DFT results

Cu2Te (cuprous telluride) (C2/m); r²SCAN+D3(BJ); density of electronic states g(E) within roughly 0.2 eV on either side of the Fermi level: 0.225 states/eV per atom